According to r2SCAN, the (11-29)[1-100] symmetric tilt grain boundary in hcp Ru (remark: not checked against measurements) has a work of separation of 4.46 J/m².

At the LAK on r2SCAN geometries level, an In atom (bonded to 5 O; to 6 O without the defect; 2.57 Å from the defect) at an O vacancy holding two H (charge 0; as two H on metals; the missing O was bonded to 2 In, 1 Ga and 1 Zn; nearest metals Ga at 1.7 Å, Zn at 2.0 Å, In at 2.2 Å, In at 2.6 Å and Zn at 3.3 Å) in a-InGaZnO<sub>4</sub> obtained at a quenching rate of 3 K ps⁻¹ (remark: such values missed their lab check, which had only other elements; a learned potential made the glass) shows a quadrupole coupling C_Q of ¹¹⁵In of -242 MHz.

According to PBEsol ΔSCF on r2SCAN+rVV10 geometries, an S atom (bonded to 2 Ru and Al of the surface) of reacted H2S (split into S (on Al and Ru) and 2 × H (on Ru)) on clean RuAl(110) slab (adsorbate coverage of 1.00 per nm²) (remark: its lab check passed, but had no case like this; other products may be lower) has a core-level S 2p3/2 binding energy (from the Fermi level, calibrated to one measured line) of 161.32 eV.

At the PBE0-D3(BJ) level, gaseous Mo(O)H4 shows a Mo-O distance (centre to ligand) of 1.640 Å, a shortest Mo-H distance (centre to ligand) of 1.655 Å, a longest Mo-H distance (centre to ligand) of 1.710 Å, an intrinsic atomic orbital charge on the central Mo of 1.01 e and a Bader charge on the central Mo of 1.80 e.

At the r2SCAN+rVV10 level, single Bi atom on freestanding pristine monolayer WSe<sub>2</sub> in the 1H phase (at the saddle point for penetration through the sheet) shows a deformation energy of the sheet of 7.91 eV.

According to r2SCAN+rVV10, a 6-atom Rh cluster on bare wurtzite ZnO(10-10) (lowest flat-lying form) (remark: the program warned about an electronic state; the flat form isn't level) has a shortest Rh-Rh distance within the cluster of 2.31 Å, a shortest distance to a surface O atom of 1.96 Å, a net Bader charge on the cluster of 0.38 e, a net Hirshfeld spin moment on the cluster of 4.2 μB and an adhesion energy against the free cluster frozen in this shape (positive if bound) of 7.65 eV.

At the HSE06 ΔSCF on r2SCAN+rVV10 geometries level, a C atom (in C9H24HfN3; bonded to 3 H and C; 3.2 Å above the adsorbate-free surface's top heavy atom; one of 2 alike) of the adsorbed product of the step Hf(NEtMe)4 → Hf(NEtMe)3* + NEtMe* on bare α-Al2O3(0001) (coverage 0.73 per nm²) (remark: its lab check passed, but had no case like this; the product may have lower forms) shows a core-level C 1s binding energy (from the vacuum level of the adsorbate-free surface, calibrated to one measured line) of 289.75 eV.

According to LDA, (Li, B)-codoped w-ZnO with Li on 16.7% and B on 16.7% of cation sites (unstressed, one Zn<sub>32</sub>Li<sub>8</sub>B<sub>8</sub>O<sub>48</sub> SQS, +P to −P along the lowest unconstrained path located, 48 f.u. switched) (remark: not checked against measurements) has a switching barrier of 69.9 meV per formula unit.

According to transition-state theory on r2SCAN+rVV10, the reaction Si-C + HF → Si-F + H-C of one molecule with one Si-C bond in hydrogenated amorphous silicon carbonitride (SiCN:H) with 39% H (modelled as Si36N22C28H54) (at one 1.89 Å bond picked for a low product, with the attacked Si bonded to 1 H, 1 N and 2 C, and the leaving C to 1 H and 3 Si at angles of 90°, 110° and 146° to the bond) (remark: not checked against measurements; the glass is a bond-switching model; no tunnelling or back reaction) has a log10 of the prefactor in s⁻¹ (including the zero-point term, 900 °C) of 12.2.

According to HSE06 on r2SCAN geometries, an O atom (bonded to 3 In and 1 Zn at 1.94 to 2.26 Å) in amorphous In-Ga-Zn oxide (In:Ga:Zn = 3:1:2) (defect-free, quenched sample 7) (remark: such values missed their lab check; a learned potential made the glass) has a quadrupole coupling C_Q of ¹⁷O of -2.43 MHz.

At the r2SCAN ΔSCF on r2SCAN+rVV10 geometries level, a surface Hf atom (bonded to 6 O and H; 1.9 Å below the adsorbate-free surface's top heavy atom; one of 2 alike) beside reacted B2H6 (rearranged) on hydroxylated m-HfO<sub>2</sub>(-111) with terminal and bridging OH coverages of 2.3 and 2.3 nm⁻² (adsorbate coverage of 0.76 per nm²) (remark: its lab check passed, but had no case like this; other products may be lower; less sure for a transition metal in a compound) shows a core-level Hf 4f7/2 binding-energy shift (relative to the substrate's own line) of 0.08 eV, an initial-state part of the Hf 4f7/2 shift (relative to the substrate's own line) of 0.03 eV and a final-state (screening) part of the Hf 4f7/2 shift (relative to the substrate's own line) of 0.05 eV.

According to r2SCAN + T-matrix and Boltzmann transport, a Mo<sub>C</sub> center in carbon (Fd-3m, #227) (net charge +1, 1 unpaired e⁻, 1E20 defects/cc, temperature 300 K, relaxation-time approx., free-carrier scattering omitted) (remark: this method missed its lab check on dopants that give free carriers; leaves out scattering by the defect's spin or reorientation; rough, as its electronic state depends on the k-points) has a phonon frequency (below which 50% of the heat is carried) of 13 THz and a phonon mean free path (below which 50% of the heat is carried) of 94 nm.

At the TASK level, C_O point defect close to the interface of amorphous Al<sub>2</sub>O<sub>3</sub> on amorphous InGaZnO<sub>4</sub> (in the amorphous InGaZnO<sub>4</sub>, 1.2 Å away from interface 1) (remark: one site in one model; one charge is only metastable; the glass itself may hold the carrier; includes a wider rearrangement of the stack; its depth differs with its charge; the same calculation in HSE06 missed its lab check) shows a transition level above valence band of amorphous InGaZnO4 (0/-1) of 3.20 eV and a transition level above valence band of amorphous InGaZnO4 (0/-2) of 3.12 eV.

According to PBEsol, polar orthorhombic (Pca21) ZrO<sub>2</sub> with Ba on 3.12% of the cation sites and compensating vacancies on 1.56% of the O sites (biaxially strained (-2%) (111) film, one Zr<sub>31</sub>BaO<sub>63</sub> special quasi-random supercell, monodomain state, direction 1 the long axis and direction 3 the polar axis, with P measured from fluorite) (remark: not checked against measurements) has an elastic constant C11 of 385 GPa, an elastic constant C22 of 344 GPa, an elastic constant C33 of 332 GPa, an elastic constant C23 of 114 GPa, an elastic constant C13 of 123 GPa and an elastic constant C12 of 157 GPa.

At the r2SCAN+rVV10 level, Ge-doped tetragonal HfO<sub>2</sub> (P42/nmc) with 25% of the cation sites substituted (zero external stress, random alloy modelled by one Hf<sub>24</sub>Ge<sub>8</sub>O<sub>64</sub> SQS) (remark: this method missed its lab check; the tetragonal cell is distorted, and is tetragonal only on average; the cell is held, and may deform if free) shows a mean static permittivity (at fixed strain) of 27.8, a lowest principal static permittivity (at fixed strain) of 16.7, a middle principal static permittivity (at fixed strain) of 28.6 and a highest principal static permittivity (at fixed strain) of 38.1.

At the PBEsol ΔSCF on r2SCAN+rVV10 geometries level, a C atom (bonded to H and 2 C, and to 2 Mo of the surface) of intact adsorbed PhSH on clean (110) surface of molybdenum (adsorbate coverage of 0.89 per nm²) (remark: not checked against measurements; at best metastable, as a reacted form is lower) shows a core-level C 1s binding-energy shift (relative to C bonded to H and 2 C in gaseous PhSH, 1.39 and 1.40 Å from its heavy neighbours, after adding the adsorbate-free surface's work function) of -0.83 eV.

At the RPBE//rev-vdW-DF2 level, decomposition of surface-bound CH<sub>3</sub>CH to CH<sub>3</sub>C* and H* on Ru/Si-terminated CsCl-type RuSi (110) shows an activation barrier from the adsorbed reactant of 0.21 eV.

At the optB88-vdW//rev-vdW-DF2 level, AlHF<sub>2</sub> adsorbed on the (110) facet of Al<sub>3</sub>Ti with Al as the terminating layer (remark: the same calculation in rev-vdW-DF2 missed its lab check) shows an adsorption energy (negative if bound) of -1.86 eV and a formation energy (against Al(s), HF(g) and H2(g)) of -4.36 eV.

At the PBE0-D3(BJ)//ωB97X-D3(BJ) level, the gas-phase ligand exchange TiI4 + TiCl4 → TiClI3 + TiCl3I (remark: not checked against measurements) shows a transition-state enthalpy at 298 K (relative to the separated reactants, singlet path, step 1 of 2) of 10.3 kJ/mol.

At the rev-vdW-DF2 level, MoF<sub>6</sub> on the Si-terminated tetragonal MoSi<sub>2</sub>(112) surface at an initial H coverage of 7.3 atoms/nm² (surface cell area 1.24 nm²) (remark: this method missed its lab check on clean surfaces; the surface itself rearranges; the layer rearranges into a higher form than its reference, and a lower one may exist; a ligand has nearly left the adsorbed molecule) shows an adsorption energy (negative if bound) of -1.71 eV and a change in adsorption energy from the clean surface (positive if weaker) of 0.75 eV.

According to ωB97M-V//ωB97X-D3(BJ), the gas-phase dissociation Rh(EtCp)(cod)⁺ → Rh(EtCp)⁺ + cod (cod: 1,5-cyclooctadiene) (remark: not checked against measurements) has a dissociation energy at 0 K of 3.39 eV.

According to HSE06 ΔSCF on r2SCAN geometries, the C<sub>Ge</sub>–O<sub>i</sub> pair in germanium (at the measured lattice, charge 0, atom: C with 4 Ge at 2.05 to 2.11 Å, part of the defect) (remark: such values missed their lab check; one k-point can split like atoms by about 0.3 eV) has a core-level C 1s binding-energy shift (relative to C on Ge's site at charge 0) of -0.23 eV.

According to PBEsol, Sn on Zr's site in monoclinic ZrO2 (P21/c) (neutral) has a distance from Sn to O (the 7th nearest O) of 2.34 Å and a stretching force constant between Sn and O (the 7th nearest O) of -1.0 eV/Å².

According to rev-vdW-DF2//r2SCAN+rVV10, the reaction Hf(NMe2)4 → C8H23HfN4* + H* (by C-H scission; Hf(NMe2)4 = tetrakis(dimethylamido)hafnium) at a full inhibitor layer of ethanol (bound by EtOH → C2H5O* + ½ H2; 6.7 per nm²) on bare tungsten(110) (1.48 nm² supercell) (remark: not checked against measurements; an unconfirmed saddle; the inhibitors move aside, over an unknown barrier) has a transition-state energy (relative to the separated reactants) of 1.76 eV, an activation barrier (from the adsorbed state) of 2.37 eV and a shift of the transition-state energy by the inhibitor (inhibited less uninhibited surface, each at its best site) of 4.80 eV.